First-principles data

According to harmonic transition-state theory on r2SCAN+rVV10//rev-vdW-DF2, the reaction Rh(CH2CHCHCH2)(Cp)* → Rh(CH2CHCHCH2)* + (Cp)* on Rh(111) precovered with 1.9 (Cp) per nm² (1.57 nm² cell) (remark: the same calculation in rev-vdW-DF2 missed its lab check on clean surfaces' barriers; no saddle, as the path falls straight to the products; the slab's lower magnetic state isn't used; may be too fast, as any rise to the separated fragments isn't counted) has a log10 of the reaction probability per collision from the gas (300 °C, if the layer doesn't block it) of 0.0. According to harmonic transition-state theory on optB88-vdW//rev-vdW-DF2, HCHO* → CH₂* + O* on ethylbenzene-precovered Mo(110) (1.7 molecules/nm²) (1.75 nm² cell, PhEt: ethylbenzene) (remark: the same calculation in rev-vdW-DF2 missed its lab check on clean surfaces' barriers; the search may have missed a lower arrangement of the layer; any barrier to entering the layer is left out) has a log10 of the reaction probability per collision from the gas (300 °C, if the layer doesn't block it) of 0.0. According to harmonic transition-state theory on r2SCAN+rVV10//rev-vdW-DF2, the reaction Ru(cymene)(tmm)* → Ru(cymene)* + tmm* on Ru(0001) precovered with 7.5 O per nm² (1.59 nm² cell, cymene: p-cymene, tmm: trimethylenemethane) (remark: the same calculation in rev-vdW-DF2 missed its lab check on clean surfaces' barriers; any barrier to entering the layer is left out; only an estimate, as no saddle converged; may be too fast, as any rise to the separated fragments isn't counted) has a log10 of the reaction probability per collision from the gas (300 °C, if the layer doesn't block it) of 0.0. At the harmonic transition-state theory on optB88-vdW//rev-vdW-DF2 level, the reaction IrCl(CO)3* → Ir(CO)3* + Cl* on Ir(111) precovered with 5.8 NH per nm² (1.03 nm² cell) (remark: the same calculation in rev-vdW-DF2 missed its lab check on clean surfaces' barriers; the saddle has no imaginary mode on a rigid slab; may be too fast, as any rise to the separated fragments isn't counted) shows a log10 of the reaction probability per collision from the gas (300 °C, if the layer doesn't block it) of 0.0. At the harmonic transition-state theory on rev-vdW-DF2 level, the reaction RuH2(PF3)4* → RuH(PF3)4* + H* on Al-terminated RuAl(100) precovered with 2.5 CH3 per nm² (1.61 nm² cell) (remark: this method missed its lab check on clean surfaces' barriers; any barrier to entering the layer is left out; only an estimate, as no saddle converged; may be too fast, as any rise to the separated fragments isn't counted) shows a log10 of the reaction probability per collision from the gas (300 °C, if the layer doesn't block it) of 0.0.